| Compound | System | Theory | Remark | Result |
|---|---|---|---|---|
| vacancy-compensated Ca-doped Pca2₁ Hf₀.₅Zr₀.₅O₂, Ca on 6.25% of cation sites and vacancies on 3.12% of O sites | (001) film, in-plane biaxial strain +2%, a single quasi-random Hf₁₅Zr₁₅Ca₂O₆₂ configuration | r2SCAN+rVV10 | - | unit-cell volume per cation site 34.78 Å^3; mean displacement of the anions along the polar axis from the cubic fluorite positions 0.246 Å; average in-plane stress (positive = tensile, negative = compressive) 7.8 GPa |
| HfO₂, o-phase, Pbca, antipolar | pinned to the (001) surface mesh of the polar phase at 0% biaxial strain, own lowest-energy film orientation | r2SCAN+rVV10 | - | unit-cell volume per cation site 32.79 Å^3; average in-plane stress (positive = tensile, negative = compressive) -0.7 GPa |
| charge-compensated Al/Ce co-doped polar orthorhombic HfO₂ (Pca2_1) with Al on 6.25% and Ce on 3.12% of cation sites and vacancies on 1.56% of O sites | zero stress, one Hf₂₉Al₂CeO₆₃ SQS supercell, coherent switching path through the t-phase | r2SCAN+rVV10 | the tetragonal structure is distorted | transition-state volume per cation 33.36 Å^3; theoretical bandgap (at the transition state) 2.2 eV |
| layered hexagonal (held flat) ZnO with Cd on 4.17% of the cation sites | stress-free, one quasi-random Zn46Cd2O48 cell | r2SCAN+rVV10 | - | unit-cell volume per cation site 22.72 Å^3; c/a ratio 1.302 |
| Pca2₁ HfO₂ with 12.5% Ti on the cation sites | (111) film, in-plane biaxial strain 0%, a single quasi-random Hf₂₈Ti₄O₆₄ configuration | r2SCAN+rVV10 | - | unit-cell volume per cation site 32.52 Å^3; mean displacement of the anions along the polar axis from the cubic fluorite positions 0.281 Å; average in-plane stress (positive = tensile, negative = compressive) -0.2 GPa |
| erbium-doped zinc blende AlN, 25 at.% on the cation sublattice | 0 GPa, Al₃₆Er₁₂N₄₈ quasirandom supercell, single configuration | r2SCAN+rVV10 | - | unit-cell volume per cation site 23.83 Å^3 |
| Pca2₁ Hf₀.₅Zr₀.₅O₂ with 9.38% Ge on the cation sites | fully relaxed at zero stress, one Zr₁₅Hf₁₄Ge₃O₆₄ special quasirandom structure, uniform switching path that exchanges the polar and spacer layers | r2SCAN+rVV10 | the band's highest image may be no saddle; another path to the same state is lower | transition-state volume per cation 35.18 Å^3; theoretical bandgap (at the transition state) 4.7 eV |
| 6.25 cat.% La + 6.25 cat.% Gd co-doped tetragonal ZrO₂ (P42/nmc) with compensating O vacancies on 3.12% of O sites | 0 GPa, Zr₂₈La₂Gd₂O₆₂ quasirandom supercell, single configuration | r2SCAN+rVV10 | - | unit-cell volume per cation site 34.39 Å^3 |
| Pca2₁ Hf₀.₅Zr₀.₅O₂ with 6.25% Ti on the cation sites | (001) film, in-plane biaxial strain +1%, a single quasi-random Hf₁₅Zr₁₅Ti₂O₆₄ configuration | r2SCAN+rVV10 | - | unit-cell volume per cation site 33.72 Å^3; mean displacement of the anions along the polar axis from the cubic fluorite positions 0.265 Å; average in-plane stress (positive = tensile, negative = compressive) 4.0 GPa |
| antipolar orthorhombic (Pbca) HfO₂ co-doped with 3.12 cat.% Y and 3.12 cat.% Nb | 0 GPa, Hf₃₀YNbO₆₄ quasirandom supercell, single configuration | r2SCAN+rVV10 | - | unit-cell volume per cation site 32.98 Å^3 |
| antipolar orthorhombic (Pbca) ZrO2 with Sr on 3.12% of the cation sites and compensating vacancies on 1.56% of the O sites | clamped to the polar phase's (001) plane at +3% biaxial strain, in its own lowest orientation, one quasi-random Zr31SrO63 cell | r2SCAN+rVV10 | - | unit-cell volume per cation site 34.94 Å^3; average in-plane stress (positive = tensile, negative = compressive) 9.3 GPa |
| wurtzite AlN with Lu on 33.3% of the cation sites | (0001) film at 0% biaxial strain, one quasi-random Al32Lu16N48 cell | r2SCAN+rVV10 | - | unit-cell volume per cation site 24.26 Å^3; c/a ratio 1.543; average internal parameter u 0.3923; average in-plane stress (positive = tensile, negative = compressive) 0.0 GPa |